DFT results

The reaction 2 N (adatoms) → N2(g) (desorption of a group V dimer) at two adatoms in neighbouring hollows (bare N and bare N) on clean GaN(0001) with N adatoms, strained by +1.5% in its plane (not counting the cost of moving one adatom there from the 2×2 pattern, 1.08 nm² cell) was studied in r²SCAN+rVV10, where its ZPE correction to the reaction energy, with separated products as the final state equals -0.09 eV. Within r²SCAN+rVV10, the etch step H(g) → H (on its neighbour Si), with the surface's Si-Si parted (the first reaction of H• near the Ge-Si back bond of (*Si)2(*SiH)GeH; Ge in place of the reacting Si atom) on Si(100)-(2×1), with one H on each dimer atom (1.18 nm² cell) is found to have a ΔZPE of reaction (separated reactants → product) of 0.18 eV. The etch step (*O)2Si(CH3)2 + HF(g) → (*O)SiF(CH3)2 + *OH (HF breaking the Si-O back bond) on amorphous SiO₂ functionalized with Si-CH₃ at 4.1 groups per nm² (central Si with r(Si–O) = 1.64, 1.65 Å and r(Si–C) = 1.84, 1.85 Å before reaction, scissile bond 1.65 Å, A_cell = 1.45 nm²) was studied in r²SCAN+rVV10 (remark: may include the release of crowding strain; one patch of a glass that a learned potential made; one site of one small amorphous model), where its ΔZPE of reaction, from isolated reactants to product equals 0.10 eV. The reaction H(g) + H* → H2(g) (abstraction by a radical) at a surface Si atom on H-passivated 4H-SiC(112̄0) (periodic surface cell, 1.07 nm²) was studied in r²SCAN+rVV10, where its zero-point vibrational contribution to the energy of reaction, from isolated reactants to isolated products equals 0.03 eV. Within r²SCAN+rVV10, the reaction CH3* + H* → CH4(g) (recombinative desorption) at two top atoms that surface each other across a trough (Ge-CH3 and Ge-H) on otherwise H-covered Si(110) (1.25 nm² cell) (remark: a state with two lone dangling bonds may have a lower, spin-polarized form) is found to have a ZPE correction to the reaction energy, with separated products as the final state of 0.01 eV. The etch step O3(g) → O (on 1 Ir) + O2 (on 2 Ir) (O3 breaking its O-O bond) on (111)-oriented iridium with a clean surface (1.02 nm^2 surface supercell) was studied in r²SCAN+rVV10 (remark: its electronic state is in doubt), where its ΔZPE of reaction (separated reactants → product) equals 0.04 eV. The reaction O-H* + (O)2Hf(NEtMe)2* → (O)3Hf(NEtMe)* + HNEtMe (later ligand exchange; following O-H* + Hf(NEtMe)4 → O-Hf(NEtMe)3* + HNEtMe and then O-H* + O-Hf(NEtMe)3* → (O)2Hf(NEtMe)2* + HNEtMe; the grafted Hf is bonded to three O of the surface) on hydroxylated m-HfO₂(001) with 7.6 bridging OH groups per nm² (periodic surface cell, 1.06 nm²) was studied in r²SCAN+rVV10 (remark: may be largely strain), where its ZPE correction to the reaction energy, with separated products as the final state equals 0.00 eV. The etch step (*N)2SiF2 + H2O(g) → (*N)SiF2(OH) + *NH (H2O breaking the Si-N back bond; once the site has reacted with 1 HF) on amorphous Si3N4 with 4.3 NH2 and 4.3 NH per nm² (at the Si that starts bonded to F at 1.59, F at 1.61, N at 1.73 and N at 1.75 Å, whose 1.73 Å bond breaks, 1.16 nm² cell) was studied in r²SCAN+rVV10 (remark: its edge-sharing tetrahedra may be unusually reactive; one patch of a glass that a learned potential made; one site of one small amorphous model; the surface is metastable, as it has a lower form), where its ΔZPE of reaction, from isolated reactants to product equals 0.12 eV. Within r²SCAN+rVV10, the reaction Si-H + H2 → Si-H + H2 of one molecule with one Si-H bond in amorphous hydrogenated silicon carbide (a-SiC:H) containing 42 at.% hydrogen (Si₄₀C₄₄H₆₀ model) (evaluated at one typical 1.48 Å bond, with the attacked Si centre forming one Si–H bond (1.48 Å) and three Si–C bonds (1.85, 1.87, 1.89 Å), and the displaced H linked to 1 Si) (remark: the glass is a bond-switching model; an exchange, so it measures only a rearrangement of the glass) is found to have a change in zero-point energy on reaction, from the free gas and the empty glass to the reacted glass and the free by-product of 0.00 eV. Within r²SCAN+rVV10, the reaction OH* + aniline → NHPh* + H2O (surface group's replacement) on α-phase Al₂O₃(0001) surface after hydroxylation, with an areal density of bridging OH of 15.3 nm⁻² (periodic surface cell, 1.37 nm²) (remark: the product isn't quite the equation's) is found to have a zero-point vibrational contribution to the energy of reaction, from isolated reactants to isolated products of -0.14 eV. The reaction B2H6(g) → BH3* + BH3(g) (dissociative adsorption; one BH3 stays on the Si atom) at the two atoms of one dimer (bare Si and bare Sb) on H-terminated Si(001)-(2×1) except at the reaction site (periodic surface cell, 2.36 nm²) was studied in r²SCAN+rVV10 (remark: other bonds change too; the surface rearranged as it relaxed), where its zero-point vibrational contribution to the energy of reaction, from isolated reactants to isolated products equals -0.27 eV. Within r²SCAN+rVV10, the etch step COF2(g) → COF (on 1 Al and 1 N) + F (on 1 Al) (COF2 breaking its C-F bond) on clean AlN(101̄0) (supercell cross-section 0.93 nm²) is found to have a ΔZPE of reaction, from isolated reactants to product of 0.03 eV. The ligand transfer O* + NbCl5 → O-NbCl4* + Cl*, which hands Cl to a top In atom (originally bonded to 5 O) on In₂O₃ (bixbyite), (111) surface, no adsorbates (1.78 nm^2 surface supercell) was studied in r²SCAN+rVV10 (remark: other bonds change too), where its ΔZPE of reaction (separated reactants → product) equals 0.04 eV. Within r²SCAN+rVV10, the etch step (*Ge)(*GeH)2GeH + H(g) → (*GeH)2GeH2 + *Ge• (H• breaking the Ge-Ge back bond) on Ge(110), with one H on each top Ge atom (1.36 nm² cell) is found to have a ΔZPE of reaction, from isolated reactants to product of 0.19 eV. The reaction MoO2Cl2 → MoO2Cl* + Cl* (dissociative adsorption) on (110) face of tungsten with 0.5 monolayer of atomic oxygen in a (2×1) superstructure on threefold-coordinated hollow sites (periodic surface cell, 1.13 nm²) was studied in r²SCAN+rVV10 (remark: other bonds change too), where its ΔZPE of reaction (separated reactants → product) equals 0.01 eV. The reaction O-H* + O-HfCl3* → (O)2HfCl2* + HCl (later ligand exchange; following O-H* + HfCl4 → O-HfCl3* + HCl; the grafted Hf is bonded to one O and one OH of the surface) on OH-terminated amorphous InGaZnO₄ (6.9 OH/nm²) (periodic surface cell, 1.16 nm²) was studied in r²SCAN+rVV10 (remark: one patch of a glass that a learned potential made), where its ZPE correction to the reaction energy, with separated products as the final state equals -0.15 eV.